We ran r²SCAN+rVV10 on polar orthorhombic (Pca21) HfO2 with W on 12.5% of the cation sites and compensating vacancies on 6.25% of the cation sites (stress-free, one quasi-random Hf26W4O64 cell) and found that its effective coordination number around W is 5.0, its average bond length of W is 1.891 Å, its effective coordination number around Hf is 6.5, its average bond length of Hf is 2.118 Å, its effective coordination number around O is 2.9 and its average bond length of O is 2.073 Å.
When monoclinic (P21/c) Hf0.5Zr0.5O2 with Ca on 6.25% of the cation sites and W on 6.25% of the cation sites (stress-free, one quasi-random Hf14Zr14Ca2W2O64 cell) is calculated with r²SCAN+rVV10, the effective coordination number around W is 6.3, the average bond length of W is 1.972 Å, the effective coordination number around O is 3.3 and the average bond length of O is 2.122 Å.
We ran r²SCAN+rVV10 on Hf0.5Zr0.5O2 in the tetragonal P42/nmc phase with 3.12% magnesium and 3.12% tungsten substitution on the cation sublattice (stress-free, one quasi-random Hf15Zr15MgWO64 cell) and found that its effective coordination number around W is 4.3, its average bond length of W is 1.836 Å, its effective coordination number around O is 3.2 and its average bond length of O is 2.121 Å.
We ran r²SCAN+rVV10 on monoclinic (P21/c) Hf0.5Zr0.5O2 with Y on 12.5% of the cation sites and W on 6.25% of the cation sites (stress-free, one quasi-random Hf13Zr13Y4W2O64 cell) and found that its effective coordination number around W is 6.2, its average bond length of W is 1.968 Å, its effective coordination number around O is 3.3 and its average bond length of O is 2.128 Å.
We ran r²SCAN+rVV10 on Hf0.5Zr0.5O2, non-polar orthorhombic phase (Pbcn), W on 6.25% and compensating vacancies on 3.12% of cation sites (stress-free, one quasi-random Zr15Hf14W2O64 cell) and found that its effective coordination number around W is 5.6, its average bond length of W is 1.905 Å, its effective coordination number around Hf is 5.7, its average bond length of Hf is 2.076 Å, its effective coordination number around Zr is 5.9 and its average bond length of Zr is 2.109 Å.